InCr3N4 in Pm-3m
functional: PBE
remark: not the ground state
net magnetization: 1.10 μ_B/atom